Computed values

[GW (G0W0@LDA)] Al₃P₂As in No. 156, at 4 GPa: calculated smallest direct gap = 3.079 eV
[r2SCAN+D3(BJ)] C9H3I2NO2S in C2/c: calculated band gap = 2.76 eV
[DFT (r2SCAN)] lead mercury selenide Pb₄HgSe₅ in No. 139: energy of formation = -0.55 eV/atom
[DFT (r2SCAN)] beta-AgGaO₂, -1% biaxial strain in the (100) plane: longest distance from Ga to its first shell of neighbours = 1.853 Å, strain normal to the (100) plane = 1.776 %
[DFT-LDA] molybdenum vanadium silicide Mo₂VSi₂ in No. 127, -1.2% biaxial strain in the (001) plane: density of states within about 0.2 eV of the Fermi level = 0.853 states/eV per atom
[DFT (r2SCAN)] sodium copper manganese selenide NaCuMnSe₂ in No. 8, +0.8% biaxial strain in the (001) plane (remark: doubtful): hole mass (harmonic mean over directions) = 0.451 m_e
[MS-PBEl] ordered Zr₀.₅Ti₀.₅Pd in No. 123, -1% biaxial strain in the (001) plane: volume = 16.9 Å³/atom
[r2SCAN+rVV10] NbSi2O6 in P-31m, +0.75% uniaxial strain along [0001]: density of states within about 0.2 eV of the Fermi level = 0.642 states/eV per atom